MgHfO3 in R-3 | SevenNet-0 (machine-learned potential) | elastic constant C44: 65.45 GPa | Poisson's ratio (Hill average): 0.297 | longitudinal speed of sound in a polycrystal: 5.774 km/s | transverse speed of sound in a polycrystal: 3.102 km/s | elastic Debye temperature: 454.1 K
ZrZnGe2 in P4/nmm | SevenNet-l3i5 (machine-learned potential) | elastic constant C44: 30.66 GPa | Poisson's ratio (Hill average): 0.352 | longitudinal speed of sound in a polycrystal: 4.708 km/s | transverse speed of sound in a polycrystal: 2.249 km/s | elastic Debye temperature: 289.6 K
La4Pd3O8 in I4/mmm | MACE-MPA-0 (machine-learned potential) | elastic constant C44: 7.07 GPa | Poisson's ratio (Hill average): 0.392
In2Ga4PBi5 in P3m1 | SevenNet-l3i5+D3(BJ) (machine-learned potential) | elastic constant C44: 10.24 GPa | Poisson's ratio (Hill average): 0.376 | longitudinal speed of sound in a polycrystal: 2.866 km/s | transverse speed of sound in a polycrystal: 1.276 km/s | elastic Debye temperature: 135.4 K
Ga5NP4 in I-4 | GFN1-xTB (tight binding) | elastic constant C44: 51.45 GPa | Poisson's ratio (Hill average): 0.262 | Vickers hardness (empirical estimate): 6.106 GPa | longitudinal speed of sound in a polycrystal: 5.620 km/s | transverse speed of sound in a polycrystal: 3.194 km/s | elastic Debye temperature: 387.0 K
BaSrCu2S2F2 in P4mm | PET-MAD-S 1.6 (machine-learned potential) | elastic constant C44: 36.32 GPa | Poisson's ratio (Hill average): 0.302 | longitudinal speed of sound in a polycrystal: 4.542 km/s | transverse speed of sound in a polycrystal: 2.418 km/s | elastic Debye temperature: 307.8 K
SrCr2Sb2 in P-3m1 | PET-OMat-S (machine-learned potential) | elastic constant C44: 23.98 GPa | Poisson's ratio (Hill average): 0.331 | longitudinal speed of sound in a polycrystal: 3.583 km/s | transverse speed of sound in a polycrystal: 1.802 km/s | elastic Debye temperature: 197.6 K
AuCuGa2Te4 in I-42m | PET-OMAD-S+D3(BJ) (machine-learned potential) | elastic constant C44: 25.33 GPa | Poisson's ratio (Hill average): 0.371 | longitudinal speed of sound in a polycrystal: 3.443 km/s | transverse speed of sound in a polycrystal: 1.561 km/s | elastic Debye temperature: 174.0 K
Cu2ZnPbS4 in I-42m | SevenNet-0 (machine-learned potential) | elastic constant C44: 19.46 GPa | Poisson's ratio (Hill average): 0.389 | longitudinal speed of sound in a polycrystal: 3.996 km/s | transverse speed of sound in a polycrystal: 1.706 km/s | elastic Debye temperature: 207.3 K
chalcopyrite CdSiAs2 | r²SCAN | elastic constant C44: 47.87 GPa | highest zone-centre vibration of the computed cell: 386.1 cm⁻¹ | Poisson's ratio (Hill average): 0.283 | longitudinal speed of sound in a polycrystal: 4.790 km/s | transverse speed of sound in a polycrystal: 2.633 km/s | elastic Debye temperature: 303.1 K
NbNiGe in P4/nmm | PET-OMat-S (machine-learned potential) | elastic constant C44: 80.50 GPa | Poisson's ratio (Hill average): 0.301 | longitudinal speed of sound in a polycrystal: 5.883 km/s | transverse speed of sound in a polycrystal: 3.139 km/s | elastic Debye temperature: 427.7 K
Zr3CoNi2Zn3 in P-62m | PET-OMat-S (machine-learned potential) | elastic constant C44: 64.95 GPa | Poisson's ratio (Hill average): 0.351 | longitudinal speed of sound in a polycrystal: 4.906 km/s | transverse speed of sound in a polycrystal: 2.348 km/s | elastic Debye temperature: 314.4 K
In2AlNSb2 in P3m1 | PET-OMat-S (machine-learned potential) | elastic constant C44: 16.64 GPa | Poisson's ratio (Hill average): 0.358 | longitudinal speed of sound in a polycrystal: 3.522 km/s | transverse speed of sound in a polycrystal: 1.656 km/s | elastic Debye temperature: 185.6 K
Pt2AgZn in P4/mmm | PET-OMat-S (machine-learned potential) | elastic constant C44: 63.76 GPa | Poisson's ratio (Hill average): 0.365 | longitudinal speed of sound in a polycrystal: 3.852 km/s | transverse speed of sound in a polycrystal: 1.774 km/s | elastic Debye temperature: 238.2 K
InAsO4 in I4_1/amd | SevenNet-0 (machine-learned potential) | elastic constant C44: 52.49 GPa | Poisson's ratio (Hill average): 0.326 | longitudinal speed of sound in a polycrystal: 5.923 km/s | transverse speed of sound in a polycrystal: 3.009 km/s | elastic Debye temperature: 430.3 K
MgSc2HfO6 in R3 | PBEsol | elastic constant C44: 80.15 GPa | highest zone-centre vibration of the computed cell: 663.0 cm⁻¹ | Poisson's ratio (Hill average): 0.297 | longitudinal speed of sound in a polycrystal: 7.032 km/s | transverse speed of sound in a polycrystal: 3.781 km/s | elastic Debye temperature: 557.2 K